compound  symmetry  system  functional  remark  result  experiment
orthorhombic ordered In₀.₅Ga₀.₅S₀.₅Te₀.₅  Fmmm  under 2 GPa pressure  LDA  doubtful: the k-mesh, or the interpolation on it, may be too coarse  cell volume per atom 23.6 Å³ per atom  -
La2FeTiS6  Fm-3m  at 1.5 GPa  PBEsol  -  unit cell dimension a 9.040 angstrom; density 5.160 g/cc; ⟨dNN⟩ 2.406 angstrom; shortest La nearest-neighbour distance 3.197 angstrom; distance from lanthanum to the furthest atom in its first coordination sphere 3.197 angstrom; relative change in volume ΔV/V0 -1.359 %  -
rhombohedral ordered CuTa₀.₅Nb₀.₅O₃  R3  under 6 GPa pressure  PBEsol  -  calculated E_gap 0.53 eV  -
hexagonal AlBN₂  P6̄m2  -  PBE0  -  calculated smallest direct gap 4.298 eV  -
zinc-blende aluminum phosphide  F4̄3m  under 1.5 GPa pressure  RPBE+D3  -  cell volume per atom 20.2 Å³ per atom  -
hexagonal HfCo₆Ge₆  P6/mmm  ε_[11̄00] = -0.8%, uniaxial  PBE  -  strain averaged over the two transverse directions 0.177 %  -
rhombohedral gallium phosphide (GaP)  R3̄m  -  PBEsol  -  calculated smallest direct gap 1.145 eV  GaP (zincblende, F-43m): smallest direct gap 2.78 eV (300 K, at zone centre)
tetragonal SrNi₂As₂  I4/mmm  -  SCAN  -  mean density of states in a window of roughly ±0.2 eV centred on EF 0.579 states/eV per atom  -
Cd2BiCl  R-3m  -  PBE  -  mean density of states in a window of roughly ±0.2 eV centred on EF 0.326 states/eV per atom; mean Fermi velocity ⟨vF⟩ 6.851 10⁵ m/s  -
orthorhombic ordered Ta₀.₅Nb₀.₅As₀.₅P₀.₅  Imm2  -  LAK  doubtful  mean Fermi velocity ⟨vF⟩ 3.446 10⁵ m/s  -
orthorhombic Fe₇Co₅Ni₂  Cmmm  +2.25% shear deformation between [100] and [001]  PBE  -  calculated E_gap 0.00 eV  -
tetragonal ordered SnS₀.₅Se₀.₅  P4/mmm  -  PET-OMat-S (machine-learned potential)  without LO-TO splitting  highest Γ-point phonon frequency 98 cm^-1  -